First-principles data

Li6Gd(BO3)3 [P21/c, no. 14] | r2SCAN | m_h* along b: 1.5 m0 | hole effective mass at 5° from the normal to the bc plane: 3.1 m0 | valence-band hole effective mass at an angle of 5° to c: 6.5 m0
BaAgAs [I41md, no. 109] | r2SCAN+rVV10 | in-plane (ab) hole effective mass: 0.59 m0 | effective mass of holes in the c direction: 0.75 m0
SrCu(SeO3)2 [C2/c, no. 15] | r2SCAN | m_h* along b: 26 m0
C12H12CuN2O8 [P-1] | r2SCAN+rVV10 | hole effective mass m_h* at 14° to the [110] axis: 46 m0
PbWO3(SeO3) [P-1, no. 2] | r2SCAN | hole effective mass at 18° from the normal to the ab plane: 1.4 m0 | hole mass m_h at 4° off the b-axis: 2.5 m0 | hole effective mass m_h* at 18° from [100]: 9.6 m0
Cu2ZnSnSe2S2 [Fmm2, no. 42] | r2SCAN | effective hole mass parallel to a: 0.26 m0 | effective mass of holes in the c direction: 0.94 m0 | m_h* along b: 2.3 m0
RbLi2AgBr4 [I-42m, no. 121] | r2SCAN+rVV10 | in-plane (ab) hole effective mass: 8.9 m0 | effective mass of holes in the c direction: 6.7 m0
K2Ni2NpS4 [C2/m] | r2SCAN | m_h* along b: 3.0 m0 | effective hole mass parallel to a: 3.5 m0 | hole effective mass perpendicular to the ab plane: 28 m0
BaRhF5 [P212121, no. 19] | r2SCAN | effective hole mass parallel to a: 30 m0 | effective mass of holes in the c direction: 50 m0
Zn2ScAsO6 [C2/c, no. 15] | r2SCAN | hole effective mass at 4° from the normal to the bc plane: 1.3 m0 | m_h* along b: 8.4 m0 | valence-band hole effective mass at an angle of 4° to c: 8.5 m0
RbK2AcF6 [C2/m, no. 12] | r2SCAN | hole effective mass along a*: 8.6 m0 | effective mass of holes in the c direction: 49 m0
SnNbF6 [C2/m, no. 12] | r2SCAN | hole effective mass m_h* at 6° from [100]: 4.5 m0 | hole effective mass at 6° from the normal to the ab plane: 5.2 m0 | m_h* along b: 8.9 m0
In5Cl9 [R-3c, no. 167] | r2SCAN+rVV10 | in-plane (ab) hole effective mass: 4.2 m0 | effective mass of holes in the c direction: 4.2 m0
K4N2Br3 [C2/c, no. 15] | r2SCAN+rVV10 | hole effective mass m_h* at 7° from [100]: 42 m0
YAg2ScSe4 [P2/m, no. 10] | r2SCAN | m_h* along b: 0.25 m0 | hole effective mass m_h* at 13° to the [101] axis: 0.40 m0 | hole effective mass m_h* at 14° to the [10−1] axis: 0.94 m0
Rb4PoO4 [P-1, no. 2] | r2SCAN | valence-band hole effective mass at an angle of 17° to c: 8.6 m0 | hole mass 16° off the (010) normal: 28 m0 | hole effective mass m_h* at 14° from [100]: 46 m0